DFT results

formula, symmetry, system, theory, length of the most stretched In–P bond at 38.5% shear strain [Å], length of the most stretched In–P bond at 42% shear strain [Å], length of the most stretched In–P bond at 45.5% shear strain [Å], length of the most stretched In–P bond at 49% shear strain [Å], length of the most stretched In–P bond at 52.5% shear strain [Å], length of the most stretched In–P bond at 56% shear strain [Å]
In1 P1, F4̄3m, "shear plane (110), shear direction [11̄0], remaining stresses zero", r²SCAN, 2.596, 2.600, 2.605, 2.611, 2.616, 2.621